First-principles data

Q: What does r2SCAN's bands fitted to HSE06's (with spin-orbit coupling) give for Na2O2Pd (Immm)?
A: The band gap used in the calculation (HSE06 with spin-orbit coupling) is 3.24 eV.

Task: estimate the r²SCAN result for Al2N4Sr3 (Pnna).
Answer: phononic thermal conductivity κph parallel to the crystallographic a axis at room temperature from the BTE at the r2SCAN level 2.74 W/m·K, κ_lat,b (300 K, BTE, r2SCAN) 5.84 W/m·K, c-axis lattice thermal conductivity at room temperature from the Boltzmann transport equation with r2SCAN 2.63 W/m·K, cutoff MFP giving half of the total lattice thermal conductivity at room temperature by the BTE with the r2SCAN meta-GGA 10.0 nm, r2SCAN-BTE orientationally averaged lattice thermal conductivity at room temperature in the isotopically pure limit 3.78 W/m·K and 4-phonon to total scattering rate ratio for heat-carrying modes (phonon BTE, r2SCAN, 300 K) 5.8 %